Calculated properties

RhBiSb (P21/c) was studied in DFT-r2SCAN, where its volume-normalised absorption cross-section of a small spherical particle in water over 400–700 nm equals 9.9 μm²/μm³ and its volume-normalised absorption cross-section of a small spherical particle in water over 700–1350 nm equals 3.9 μm²/μm³. orthorhombic ZrBaF6 (Cmme) was studied in DFT-r2SCAN, where its 11 component of the elastic stiffness tensor in Voigt notation equals 158 GPa, its 12 component of the elastic stiffness tensor in Voigt notation equals 43.8 GPa, its 13 component of the elastic stiffness tensor in Voigt notation equals 14.0 GPa, its 22 component of the elastic stiffness tensor in Voigt notation equals 138 GPa, its 23 component of the elastic stiffness tensor in Voigt notation equals 86.5 GPa and its 33 component of the elastic stiffness tensor in Voigt notation equals 79.6 GPa.